Simulation summary

When CaBi2S4 (space group Cmcm) is calculated with r2SCAN+SOC, the r2SCAN gap with SOC is 0.55 eV.

We ran r2SCAN on ordered Nb3Ga0.5Al0.5 (space group No. 200) and found that its calculated density is 7.85 g cm⁻³.